Computed values

| Compound | Symmetry | System | expt. | Functional | Remark | Result |
|---|---|---|---|---|---|---|
| 1T-platinum diselenide | P3̄m1, No. 164 | - | - | DFT-LDA | doubtful: it relaxed to a cell whose proportions differ from the given one's by over 8% | DOS within ~0.4 eV of EF 0.293 states/eV per atom |
| ordered Mg₀.₅Cd₀.₅Te | P3̄m1, No. 164 | superlattice period 3 + 3 | - | GGA-PBEsol | - | atomic volume 26.6 Å3/atom |
| gamma-titanium aluminide | P4/mmm, No. 123 | - | TiAl (L1_0 (gamma), P4/mmm): Young's modulus 174.1 GPa (polycrystal, 298 K, single-phase, composition off-stoichiometric, electropolished, tensile test); TiAl (γ, P4/mmm): shear modulus 70.1 GPa | GGA-PBEsol | - | DOS within ~0.4 eV of EF 0.902 states/eV per atom; Hill shear modulus 72.18 GPa; VRH Young's modulus 180.5 GPa; elastic stiffness c11 207.2 GPa; elastic stiffness c12 63.69 GPa; elastic stiffness c13 91.57 GPa |
| MoCoRhAl3 | Pmma | 2 + 2 superlattice | - | SevenNet-l3i5 (machine-learned potential) | - | bulk elastic modulus 185 GPa |
| Co₄HfZn | F4̄3m, No. 216 | - | - | GGA-PBEsol | - | formation energy per atom -0.25 eV atom⁻¹ |
| XA-type CoFe₂Si | - | - | - | GGA-PBEsol | - | atomic volume 10.6 Å3/atom |
| CuHf | P4/nmm, No. 129 | - | - | PBEsol+SOC | doubtful: it includes the strain energy of another functional's geometry | formation energy per atom -0.16 eV atom⁻¹ |
| Ag₂Cd₂CsRbSe₄ | P4̄m2, No. 115 | superlattice period 1 + 1 | - | DFT-LDA | doubtful: it includes the strain energy of another functional's geometry | formation energy per atom -0.63 eV atom⁻¹ |
| C₂GaHf₄In | R3̄m, No. 166 | superlattice period 1 + 1 | - | HSE | - | DOS within ~0.4 eV of EF 0.219 states/eV per atom |
| Mn₂SSe₂ | - | 2D slab | - | r²SCAN | - | calculated band gap 0.00 eV |
| IrRhTi | P2/c, No. 13 | superlattice period 2 + 2 | - | MACE-MPA-0 (machine-learned potential) | - | atomic volume 14.6 Å3/atom |
| PdSbTm | F4̄3m, No. 216 | - | - | HSE | doubtful: the run may have ended in a false, metastable or unconverged electronic or spin state | net spin moment 0.61 μB per atom |
| BaGe₂Ni₂Si₂SrZn₂ | C222, No. 21 | superlattice period 1 + 1 | - | HSE | - | formation energy per atom -0.38 eV atom⁻¹ |
| SSeV | P3m1, No. 156 | superlattice period 3 + 3 | - | r2SCAN+D3(BJ) | - | DOS within ~0.4 eV of EF 0.577 states/eV per atom; degree of spin polarisation around EF 77.46 %; largest single-site spin moment (m_max) 1.208 Bohr magnetons |
| HfZrCoNi | Amm2 | - | - | HSE | - | calculated band gap 0.00 eV |
| ordered Ti₃Ta₀.₅Nb₀.₅ | Pmm2, No. 25 | superlattice period 1 + 1 | - | GGA-PBEsol | - | atomic volume 16.9 Å3/atom |